Computed values

A substitutional phosphorus impurity at the sulfur site (P<sub>S</sub>) (site 3 of 4) in RbSbS<sub>2</sub> (P-1, #2) (1 out of 16) was studied in HSE06, where its calculated largest energy gap near the Fermi level equals 1.439 eV, its calculated energy separation between the highest filled and lowest empty states equals 1.227 eV, its net spin magnetisation per cell equals 1 μ_B and its max. atomic spin moment m<sub>s</sub> equals 0.465 μ_B.

Within r2SCAN, Nb<sub>2</sub>WTiO<sub>8</sub> (niobium tungsten titanium oxide) (Cmmm, #65) is found to have a V/N of 11.3 Å³/atom.

Within HSE06, the (110) face of intermetallic Ti<sub>2</sub>CoCu (Fm-3m, #225) (thickness t = 8.4 Å) (remark: doubtful: it includes the strain energy of another functional's geometry) is found to have a surface energy σ of 1.76 J/m^2.

Within r2SCAN, a neutral copper-on-nickel antisite defect (Cu<sub>Ni</sub>) (next to 3 Al, 3 Cu and 6 Ni) in intermetallic Ni<sub>2</sub>CuAl<sub>4</sub> (R3m, #160) (28 atoms per supercell) is found to have an avg. 1NN radial relaxation around the defect (+ outward, − inward) of 0.015 angstrom and a maximum change in position of a host atom of 0.043 angstrom.